Computed values

Formula & Space group & System & Theory & Remark & Result \\
\hline
fluorine-on-oxygen substitutional defect in amorphous indium-gallium-zinc oxide (In:Ga:Zn molar ratio of 1:1:2) & - & O site, original bond lengths 1.97 Å (Zn) and 2.12, 2.17, 2.30 Å (In) & r2SCAN & a learned potential made the glass; not checked against measurements; one site in one model & Fermi level, counted upwards from the conduction band minimum, at which the ion takes two electrons and parts into a neutral O vacancy and a distant ion (charge +1) 0.44 eV \\
an extra Mo atom in amorphous ZrSiO4 & - & charge +3, Fermi level at mid-gap, mean over cells' lowest sites & r²SCAN+rVV10 on r²SCAN geometries & not checked against measurements; a learned potential made the glass & solution energy referenced to bulk Mo 1.19 eV; solution energy with a gas-phase Mo atom as reference -4.79 eV \\
melt-quenched amorphous InGaZnO₄ (quench rate 270 K/ps) & - & O atom (of a hydroxyl; neighbours Ga at 1.89 Å (which has 5 O), In at 2.27 Å (6 O), Ga at 2.31 Å (5 O); H at 1.002 Å; 1.0 Å from the defect) at interstitial H (charge +1; as a hydroxyl; nearest metals Ga at 2.5 Å, Ga at 2.6 Å, Ga at 2.7 Å, In at 2.8 Å and Zn at 2.8 Å), smeared by 1 eV, energy axis anchored to the peak position measured for ZnO & r²SCAN with a full core hole & not checked against measurements; a learned potential made the glass & X-ray absorption cross-section σ at O K-edge peak 1 of 2 0.78 Mb; O K-edge XAS intensity at the top of peak 2 of 2 (as a cross section) 1.30 Mb \\
silicon (Si) & - & substitutional As impurity neighboring a substitutional Zn impurity (As_Si–Zn_Si), total spin moment of 1 μB in the 0 charge state and 0 μB in the -1 charge state & r2SCAN & less sure for a partly filled level; depends on the cell's size & configuration-coordinate difference ΔQ between the q = 0 and q = -1 equilibrium geometries 0.64 amu^½ Å; max. atomic displacement, 0/-1 0.03 angstrom \\
dicobalt silicide (Co₂Si) & Pnma, orthorhombic & chemical (antisite) disorder, order parameter η = 0.91 (η = 1 ordered, η = 0 random), parallel initial spins, ions fixed at their sites, isotropic average over directions & LDA + Kubo-Greenwood on PBEsol geometries & not checked against measurements; may be somewhat high, as the method gives the perfect crystal a resistivity too; unreliable and perhaps mostly an artifact, as the method gives even the perfect crystal a sizable resistivity; the host has few or slow carriers, so it may be off severalfold; any ferromagnetism of this host is weak, and may not be real & single-spin-channel residual resistivity ρ_0 (spin parallel to the initial magnetisation) 210 uOhm cm; spin-resolved residual resistivity for spin opposite to the starting magnetization 380 uOhm cm \\
bare InP(110) surface & - & C atom (in C6H18N3Ti; bonded to 3 H and N; one of 6 alike) of the adsorbed product of the step Ti(NMe2)4 → Ti(NMe2)3* + NMe2*, coverage 0.68 × 10¹⁴ cm⁻² & r²SCAN on r²SCAN+rVV10 geometries & the product may have lower forms & ground-state q_Bader(C) 0.29 e; Bader charge on C in the core-hole state, including the charge of the hole -0.79 e; increase in the adsorbate's Bader electron population with the core hole (an overestimate of the charge transfer) 0.22; range of initial-state C 1s core-level shifts among like atoms (max − min) 0.60 eV \\
single Ta adatom on monolayer WS₂ & - & - & HSE06+D3(BJ)//r²SCAN+rVV10 & the same calculation in r2SCAN+rVV10 missed its lab check on metal adatoms; the adatom is metastable, as it's lower once it enters or rearranges the surface & ΔE_ads from the free atom (negative = exothermic) -2.293 eV \\
gaseous Mn(OH)(CO)3 & - & name: tricarbonyl(hydroxo)manganese & binary-encounter-Bethe (BEB) theory on Hartree-Fock orbitals with an ωB97M-V threshold & not checked against measurements; its ionization threshold is unsure & total ionization cross section at an incident electron energy of 10 eV 0.0911 Å²; total ionization cross section at an incident electron energy of 12 eV 0.354 Å²; total ionization cross section at an incident electron energy of 15 eV 0.950 Å² \\
molybdenum phosphide (MoP) & P6̄m2, hexagonal & vacancy-mediated Ge diffusion, P-site substitutional–vacancy pair, vacancy also on the P site & PBEsol on r²SCAN geometries & the same calculation in r2SCAN missed its lab check & activation energy of diffusion at a fixed vacancy concentration 1.88 eV \\
reaction Al(N(CH3)2)(Me-amd)* → Al(Me-amd)* + N(CH3)2* on Al/Cu-terminated θ-CuAl2(101) & - & Me-amd: N,N'-dimethylacetamidinate & rev-vdW-DF2 & this method puts whole depositions too far uphill & reaction energy for separately adsorbed reactants and products 0.18 eV \\
(0001)-oriented crystalline SiO₂ (α-quartz) with 9.7 geminal surface hydroxyls per nm² & - & O atom (in a molecule with no bond to the surface; bonded to C; accepting 2 H bonds from O) of intact adsorbed acetic acid, coverage 0.70 × 10¹⁴ cm⁻² & PBEsol ΔSCF on r²SCAN+rVV10 geometries & not checked against measurements & O 1s XPS chemical shift referenced to the O atom bonded to C in the free AcOH molecule 0.39 eV \\
4H-SiC (P63mc) at a substitutional Cd doping level of 7.6×10²⁰/cm³ (1.56% of C lattice sites) & - & dopants: neutral and periodic, site: hexagonal, neighbors: 4 Si, lattice: undoped r2SCAN, site symmetry: 3m, SOC: off & HSE06 on r²SCAN geometries & not checked against measurements & v/v_0 of the valence band, unfolded, at the energy one hole per dopant would reach 0.92; unfolded valence-band spectral weight retained at the filling level for one hole per dopant atom 86 %; percentage of valence-band character on Cd at the hole Fermi level for one hole per dopant 0.3 %; share of the band on the replaced atom before doping, valence band, at the level that one hole per dopant would reach 1.2 % \\
H-covered Ge(111) & - & reaction GeH4(g) + H* → GeH3* + H2(g) (exchange with a surface group; the molecule's Ge atom gives one of its own H atoms to the leaving group, and takes the surface's) at a surface Ge atom, surface cell area 1.25 nm² & transition-state theory on rev-vdW-DF2//r²SCAN+rVV10 & not checked against measurements & log10 of the reaction rate per free site in s⁻¹ from the gas at 1 Torr and 300 °C -10.7; log10 of the reaction rate per free site in s⁻¹ from the gas at 1 Torr and 400 °C -8.3; log10 of the reaction rate per free site in s⁻¹ from the gas at 1 Torr and 500 °C -6.5 \\
pristine anatase TiO₂(101) & - & intact adsorbed acetone, coverage 0.86 × 10¹⁴ cm⁻² & r²SCAN on r²SCAN+rVV10 geometries & - & adsorbate-induced vacuum level shift relative to the adsorbate-free surface -1.11 eV \\
monoclinic HfO₂(001) after amination, with bridging NH₂ (3.8 per nm²) and bridging OH (3.8 per nm²) & - & recoil ejection of O from the surface, outward normal impulse on the oxygen atom, bound to the surface via 3 hafnium neighbors and recessed 2.63 Å from the highest atom, 1.06 nm² simulation cell at 0 K & RPBE on r²SCAN geometries & not checked against measurements & neutral O removal energy at frozen geometry 9.06 eV \\
interstitial O near the interface of SiO2 on Si3N4 & - & 1.4 Å into the amorphous Si3N4 from interface 2, bonded to 2 Si at charge +2, bonded to 2 Si at charge -2 & HSE06 & one site in one model; its depth differs with its charge; this method missed its lab check; includes rebonding & configuration-coordinate difference ΔQ between the 0 and -2 charge states 17.0 amu^½ Å \\
aqueous half-reaction [WO₂Cl₂(OH)₂]²⁻ + H⁺ + e⁻ ⇌ [WOCl₂(OH)₃]²⁻ & - & - & r²SCAN-D4/SMD//B3LYP-D4 with 12 explicit outer waters & the method's mean absolute error on like measurements is 0.30 V & E° vs SHE -0.76 V \\
perovskite BaTiO₃ with 4 K on the Ba site and 4 Nb on the Ti site in 8 formula units & - & disorder modeled by one SQS, zero external stress, Cc space group, a ≤ b ≤ c in pseudocubic notation & PBEsol & not checked against measurements; includes local shifts around the defects & avg. Ti polar shift ∥ a 0.020 angstrom; polar displacement parallel to b averaged over titanium sites 0.098 angstrom; mean polar off-centring of titanium along the c axis 0.098 angstrom \\
gallium nitride (GaN) & P6₃mc, hexagonal & Cu substituting for Ga at a c-type threading screw dislocation (TSD), b = [0001], line direction [0001], lowest-energy core found, one defect every 10.4 Å along the line & r2SCAN & this method missed its lab check in Si & defect–dislocation binding energy at E_F = E_V + 1.02 eV, positive for attraction 3.63 eV; defect–dislocation binding energy at E_F = E_V + 2.25 eV, positive for attraction 2.20 eV \\
InAlP₂ & P4̄m2, tetragonal & substitutional Ir impurity at the Al site (Ir_Al) & r2SCAN & the spin is unsure & no. of unpaired electrons for defect charge +2 0.0 \\
H-H bond scission in adsorbed H₂ to give 2 H* on Ir(211) precovered by 9.1 O nm⁻² & - & 1.09 nm² surface supercell & rev-vdW-DF2 & this method missed its lab check on clean surfaces' barriers; the layer rearranges into a lower form than its reference; the layer has a lower arrangement that the search missed; the search may have missed a lower arrangement of the layer; the saddle is mainly another motion than the bond's breaking & E_TS − E(separately adsorbed products) 0.85 eV \\
CH₃OH* dissociation into CH₂OH* + H* on the Mo(321) surface at an acac coverage of 1.8 nm⁻² & - & 1.67 nm² cell, acac: acetylacetonate & harmonic transition-state theory on rev-vdW-DF2 & this method missed its lab check on clean surfaces' barriers; the layer has a lower arrangement that the search missed & log10 of the forward rate coefficient in s⁻¹ at 200 °C 5.9; log10 of the forward rate coefficient in s⁻¹ at 300 °C 7.1; log10 of the forward rate coefficient in s⁻¹ at 400 °C 7.9; log₁₀(k_−1/s⁻¹), reverse step, per site with θ = 1 for each reacting adsorbate, T = 300 °C 0.7 \\
non-crystalline In-Zn oxide of metal composition In:Zn = 1:1 & - & In atom (neighbours O at 2.13, 2.14, 2.19, 2.23 and 2.29 Å; H at 1.95 Å; nearest metal Zn at 3.12 Å; 1.94 Å from the defect) at an O vacancy holding two H (charge 0; as two H on metals; the missing O was bonded to 3 In; nearest metals In at 1.9 Å, In at 2.3 Å, In at 2.4 Å, Zn at 3.2 Å and Zn at 3.3 Å) & HSE06 ΔSCF on r²SCAN geometries & not checked against measurements; a learned potential made the glass; includes a lasting rearrangement of the glass & ΔE_B(In 3d) with respect to the pristine-film In average -0.12 eV \\
bare rutile SnO2(110) & - & ordered monolayer of the thiol C7H8S (R-SH → RS* + H*, R = benzyl, H* on a surface anion), 2.33 molecules per nm², 1 per cell & BEEF-vdW on rev-vdW-DF2 geometries & this kind of calculation missed its lab check; sensitive to the slab's thickness; such changes were mostly too negative & Φ_coated − Φ_uncoated (step in E_vac at zero band bending) -0.88 eV \\